triclinic In2CdSeTe3 [P1], neutral Te-on-Cd antisite defect (TeCd), 35-atom cell / BEEF-vdW / theoretical maximum gap around the Fermi energy: 0.664 eV / theoretical energy separation between the highest filled and lowest empty states: 0.664 eV
tetragonal Cu2SrBaS2F2 [P4mm] / RS-DDH / theoretical maximum gap around the Fermi energy: 3.148 eV / theoretical energy separation between the highest filled and lowest empty states: 3.148 eV
WCl3Br [C2/m] / rVV10 / theoretical maximum gap around the Fermi energy: 0.937 eV / theoretical energy separation between the highest filled and lowest empty states: 0.066 eV
LuH2Br, neutral Br vacancy in a sheet, 32-atom cell / HSE12 / theoretical maximum gap around the Fermi energy: 1.364 eV / theoretical energy separation between the highest filled and lowest empty states: 1.364 eV / net μ_spin per cell: 1 μB / maximum local spin moment: 0.043 μB